Simulation summary

orthorhombic Al6PAs5 (space group C222, No. 21) | LDA | volume per atom: 22 Å3/atom
rhombohedral Mg2SeTe (space group R3m, No. 160), (0001)-plane biaxial strain: -1.2% | GGA-PBEsol | lowest optical phonon frequency at Γ (imaginary shown as negative): 42.07 cm-1
Ta2CB (space group P-3m1) | r²SCAN | ΔHf: -0.3 eV per atom
orthorhombic W2RuNi (space group Pmm2, No. 25) | r²SCAN | lattice parameter a: 2.753 Å | cell length b: 4.336 Å | cell parameter along the c axis: 4.680 Å | ρ: 15.68 g cm⁻³ | mean nearest-neighbour (NN) spacing: 2.654 Å